Relaxed structures from a DFT study of CHCHCHCHCHC adsorbed on Al/Ru-terminated RuAl(110)

They can include metastable forms and reference structures, such as a clean host or a free molecule. Learned potentials proposed many of the starting structures, and made any amorphous part.

A slab (Al32C6H5Ru32), relaxed in rev-vdW-DF2 with the first 32 atoms held:
75
Lattice="10.3674 0 0 -3.4558 9.7744 0 0 0 22.5" pbc="T T F"
Ru 0.864 1.222 6
Al 3.456 1.222 6
Ru 6.048 1.222 6
Al 8.639 1.222 6
Al 0 3.665 6
Ru 2.592 3.665 6
Al 5.184 3.665 6
Ru 7.776 3.665 6
Ru -0.864 6.109 6
Al 1.728 6.109 6
Ru 4.32 6.109 6
Al 6.912 6.109 6
Al -1.728 8.553 6
Ru 0.864 8.553 6
Al 3.456 8.553 6
Ru 6.048 8.553 6
Al 0 0 8.116
Ru 2.592 0 8.116
Al 5.184 0 8.116
Ru 7.776 0 8.116
Ru -0.864 2.444 8.116
Al 1.728 2.444 8.116
Ru 4.32 2.444 8.116
Al 6.912 2.444 8.116
Al -1.728 4.887 8.116
Ru 0.864 4.887 8.116
Al 3.456 4.887 8.116
Ru 6.048 4.887 8.116
Ru -2.592 7.331 8.116
Al 0 7.331 8.116
Ru 2.592 7.331 8.116
Al 5.184 7.331 8.116
Ru 0.871 1.221 10.21
Ru 6.051 1.22 10.207
Al 8.638 1.198 10.224
Al 3.465 1.256 10.226
Al -0.012 3.646 10.186
Ru 7.759 3.648 10.191
Ru 2.564 3.704 10.237
Al 5.169 3.654 10.177
Ru -0.861 6.112 10.237
Al 1.726 6.127 10.241
Ru 4.322 6.105 10.244
Ru 6.064 8.533 10.218
Al -1.739 8.561 10.211
Ru 0.875 8.572 10.206
Al 3.467 8.565 10.161
Al 6.917 6.1 10.27
Al 8.634 4.822 12.224
Al -0.035 7.429 12.239
Ru 2.544 0.05 12.286
Al 5.109 0.068 12.349
Ru -0.831 2.407 12.277
Ru 4.405 2.535 12.32
Al 3.479 4.901 12.335
Al 5.182 7.319 12.293
Ru 4.24 9.686 12.303
Al 6.851 9.76 12.345
Al 6.981 2.383 12.354
Al 1.79 2.469 12.357
Ru 0.807 4.862 12.445
Ru 6.11 4.819 12.458
Ru -2.579 7.347 12.48
Ru 2.571 7.384 12.451
C 1.662 6.283 13.682
C 6.521 6.175 13.957
C -0.525 5.357 14.307
C -1.309 6.655 14.278
C 0.91 5.411 14.52
H 5.601 6.504 14.49
C 7.651 6.827 14.567
H -1.034 4.536 14.829
H -0.719 7.452 14.755
H 1.392 4.773 15.268
H 7.419 7.629 15.279

A slab (Al32C6H5Ru32), relaxed in rev-vdW-DF2 with the first 32 atoms held:
75
Lattice="10.3674 0 0 -3.4558 9.7744 0 0 0 22.5" pbc="T T F"
Ru 0.864 1.222 6
Al 3.456 1.222 6
Ru 6.048 1.222 6
Al 8.639 1.222 6
Al 0 3.665 6
Ru 2.592 3.665 6
Al 5.184 3.665 6
Ru 7.776 3.665 6
Ru -0.864 6.109 6
Al 1.728 6.109 6
Ru 4.32 6.109 6
Al 6.912 6.109 6
Al -1.728 8.553 6
Ru 0.864 8.553 6
Al 3.456 8.553 6
Ru 6.048 8.553 6
Al 0 0 8.116
Ru 2.592 0 8.116
Al 5.184 0 8.116
Ru 7.776 0 8.116
Ru -0.864 2.444 8.116
Al 1.728 2.444 8.116
Ru 4.32 2.444 8.116
Al 6.912 2.444 8.116
Al -1.728 4.887 8.116
Ru 0.864 4.887 8.116
Al 3.456 4.887 8.116
Ru 6.048 4.887 8.116
Ru -2.592 7.331 8.116
Al 0 7.331 8.116
Ru 2.592 7.331 8.116
Al 5.184 7.331 8.116
Ru 0.887 1.198 10.222
Ru 6.059 1.227 10.192
Al 8.643 1.23 10.231
Al 3.473 1.259 10.194
Al -0.013 3.62 10.171
Ru 2.582 3.685 10.213
Al 5.189 3.669 10.215
Ru 7.771 3.667 10.199
Ru -0.85 6.088 10.237
Ru 4.314 6.116 10.22
Al 6.906 6.103 10.183
Al -1.75 8.538 10.23
Al 3.448 8.546 10.214
Ru 6.044 8.548 10.226
Ru 0.848 8.572 10.218
Al 1.738 6.123 10.255
Al 0.013 7.333 12.21
Al 5.164 0.038 12.312
Al 10.275 0.043 12.322
Ru -0.826 2.501 12.317
Ru 4.346 2.462 12.297
Al 6.939 2.454 12.344
Al -1.719 4.88 12.337
Al 3.534 4.888 12.31
Ru 6.096 4.936 12.298
Ru 4.263 9.753 12.303
Ru 2.572 0.013 12.379
Al 1.76 2.417 12.351
Ru 0.935 4.787 12.379
Ru -2.567 7.34 12.449
Al 5.175 7.343 12.365
Ru 2.537 7.312 12.485
C -1.445 8.358 13.636
C 2.013 5.766 13.869
H 0.093 6.697 14.168
C 1.185 6.916 14.207
H 2.694 5.363 14.636
C -0.846 9.12 14.685
C 1.428 8.037 15.07
H 1.936 0.047 15.193
C 0.444 8.995 15.296
H 2.397 8.135 15.566
H 4.137 0.014 16.009

A slab (Al32C6H5Ru32), relaxed in rev-vdW-DF2 with the first 32 atoms held:
75
Lattice="10.3674 0 0 -3.4558 9.7744 0 0 0 22.5" pbc="T T F"
Ru 0.864 1.222 6
Al 3.456 1.222 6
Ru 6.048 1.222 6
Al 8.639 1.222 6
Al 0 3.665 6
Ru 2.592 3.665 6
Al 5.184 3.665 6
Ru 7.776 3.665 6
Ru -0.864 6.109 6
Al 1.728 6.109 6
Ru 4.32 6.109 6
Al 6.912 6.109 6
Al -1.728 8.553 6
Ru 0.864 8.553 6
Al 3.456 8.553 6
Ru 6.048 8.553 6
Al 0 0 8.116
Ru 2.592 0 8.116
Al 5.184 0 8.116
Ru 7.776 0 8.116
Ru -0.864 2.444 8.116
Al 1.728 2.444 8.116
Ru 4.32 2.444 8.116
Al 6.912 2.444 8.116
Al -1.728 4.887 8.116
Ru 0.864 4.887 8.116
Al 3.456 4.887 8.116
Ru 6.048 4.887 8.116
Ru -2.592 7.331 8.116
Al 0 7.331 8.116
Ru 2.592 7.331 8.116
Al 5.184 7.331 8.116
Ru 0.866 1.221 10.239
Al 3.461 1.226 10.227
Ru 6.045 1.222 10.238
Al 8.644 1.222 10.24
Ru 7.8 3.647 10.225
Al 0.012 3.689 10.249
Ru 2.617 3.693 10.197
Al 5.216 3.677 10.155
Ru -0.864 6.111 10.219
Al 1.721 6.141 10.184
Ru 4.315 6.105 10.203
Al 6.9 6.093 10.216
Al -1.751 8.538 10.205
Al 3.435 8.539 10.223
Ru 6.021 8.534 10.183
Ru 0.829 8.577 10.241
Al 1.785 2.531 12.155
Al 7.015 2.385 12.348
Ru 5.977 4.795 12.3
Al 8.548 4.909 12.289
Ru 2.537 7.257 12.319
Al 5.145 7.267 12.345
Ru 7.715 7.322 12.292
Al 1.785 9.713 12.344
Ru 4.337 9.709 12.314
Al 6.866 9.745 12.277
Ru 4.392 2.452 12.417
Al 3.413 4.875 12.366
Ru 0.818 4.973 12.448
Al -0.058 7.362 12.351
Ru 2.549 0.003 12.467
Ru -0.755 2.491 12.458
C 3.686 1.214 13.657
C -0.413 4.103 13.927
C 0.914 2.07 14.126
H 1.772 2.79 14.112
C 1.42 0.722 14.456
C -0.264 2.787 14.526
H -1.157 4.71 14.484
C 2.836 0.5 14.56
H 0.764 0.038 15.008
H 9.441 2.428 15.318
H -0.226 9.538 15.267

A slab (Al32C6H5Ru32), relaxed in rev-vdW-DF2 with the first 32 atoms held:
75
Lattice="10.3674 0 0 -3.4558 9.7744 0 0 0 22.5" pbc="T T F"
Ru 0.864 1.222 6
Al 3.456 1.222 6
Ru 6.048 1.222 6
Al 8.639 1.222 6
Al 0 3.665 6
Ru 2.592 3.665 6
Al 5.184 3.665 6
Ru 7.776 3.665 6
Ru -0.864 6.109 6
Al 1.728 6.109 6
Ru 4.32 6.109 6
Al 6.912 6.109 6
Al -1.728 8.553 6
Ru 0.864 8.553 6
Al 3.456 8.553 6
Ru 6.048 8.553 6
Al 0 0 8.116
Ru 2.592 0 8.116
Al 5.184 0 8.116
Ru 7.776 0 8.116
Ru -0.864 2.444 8.116
Al 1.728 2.444 8.116
Ru 4.32 2.444 8.116
Al 6.912 2.444 8.116
Al -1.728 4.887 8.116
Ru 0.864 4.887 8.116
Al 3.456 4.887 8.116
Ru 6.048 4.887 8.116
Ru -2.592 7.331 8.116
Al 0 7.331 8.116
Ru 2.592 7.331 8.116
Al 5.184 7.331 8.116
Ru 0.842 1.222 10.189
Al 3.435 1.194 10.171
Ru 6.026 1.223 10.218
Al 8.639 1.207 10.21
Al 0.008 3.66 10.234
Ru 2.599 3.658 10.233
Al 5.194 3.667 10.237
Ru -0.85 6.13 10.179
Al 1.727 6.109 10.223
Ru 4.342 6.092 10.242
Al 6.909 6.102 10.24
Al 3.467 8.55 10.213
Ru 6.062 8.547 10.195
Al -1.715 8.57 10.218
Ru 0.877 8.551 10.201
Ru 7.786 3.669 10.254
Al -1.752 5.067 12.237
Ru 2.629 0.038 12.306
Al 0.016 0.053 12.343
Al 1.709 2.397 12.26
Al 6.951 2.368 12.256
Al 3.289 4.988 12.27
Al 5.168 7.319 12.302
Ru -2.626 7.428 12.306
Al -0.02 7.376 12.335
Ru 2.55 7.395 12.303
Ru 4.336 9.74 12.301
Al 5.191 0.058 12.365
Ru -0.844 2.432 12.427
Ru 4.276 2.521 12.409
Ru 0.749 4.884 12.386
Ru 6.135 4.814 12.564
C 4.547 3.906 13.669
C -0.632 4.055 13.778
C 7.199 3.585 14.247
C 8.657 3.286 14.325
H 0.258 4.184 14.447
H 6.591 2.692 14.499
C 5.131 4.839 14.563
C 6.56 4.797 14.698
H 4.551 5.639 15.037
H 8.898 2.663 15.201
H 7.105 5.593 15.213

A slab (Al32C6H5Ru32), relaxed in rev-vdW-DF2 with the first 32 atoms held:
75
Lattice="10.3674 0 0 -3.4558 9.7744 0 0 0 22.5" pbc="T T F"
Ru 0.864 1.222 6
Al 3.456 1.222 6
Ru 6.048 1.222 6
Al 8.639 1.222 6
Al 0 3.665 6
Ru 2.592 3.665 6
Al 5.184 3.665 6
Ru 7.776 3.665 6
Ru -0.864 6.109 6
Al 1.728 6.109 6
Ru 4.32 6.109 6
Al 6.912 6.109 6
Al -1.728 8.553 6
Ru 0.864 8.553 6
Al 3.456 8.553 6
Ru 6.048 8.553 6
Al 0 0 8.116
Ru 2.592 0 8.116
Al 5.184 0 8.116
Ru 7.776 0 8.116
Ru -0.864 2.444 8.116
Al 1.728 2.444 8.116
Ru 4.32 2.444 8.116
Al 6.912 2.444 8.116
Al -1.728 4.887 8.116
Ru 0.864 4.887 8.116
Al 3.456 4.887 8.116
Ru 6.048 4.887 8.116
Ru -2.592 7.331 8.116
Al 0 7.331 8.116
Ru 2.592 7.331 8.116
Al 5.184 7.331 8.116
Ru 0.853 1.248 10.189
Al 3.445 1.218 10.209
Ru 6.047 1.211 10.207
Al 8.624 1.23 10.206
Al 5.17 3.638 10.19
Al -0.004 3.686 10.232
Ru 2.584 3.657 10.195
Ru 7.765 3.681 10.249
Al 1.707 6.092 10.169
Ru 4.319 6.102 10.23
Al 6.908 6.117 10.212
Ru 0.879 8.542 10.21
Al -1.711 8.598 10.173
Ru 6.043 8.555 10.244
Ru -0.89 6.13 10.256
Al 3.451 8.547 10.258
Al 0.034 0.008 12.294
Ru 2.578 0.001 12.305
Al 5.162 0.014 12.299
Ru 4.314 2.422 12.298
Al 6.904 2.401 12.336
Ru 9.507 2.388 12.305
Al 1.717 2.465 12.345
Al 3.501 4.845 12.315
Ru 0.967 4.955 12.316
Al 5.159 7.311 12.264
Al 0.008 7.374 12.348
Al -1.589 4.81 12.412
Ru 6.082 4.877 12.357
Ru -2.569 7.305 12.371
Ru 2.561 7.297 12.419
Ru 4.301 9.741 12.442
C 7.36 5.881 13.586
C 3.034 8.661 13.915
C 6.314 5.588 14.511
C 5.404 7.932 14.544
C 4.324 8.907 14.511
H 2.221 9.164 14.477
C 5.251 6.544 14.7
H 6.43 8.317 14.657
H 4.275 6.169 15.032
H 6.351 4.718 15.174
H 4.417 9.735 15.227
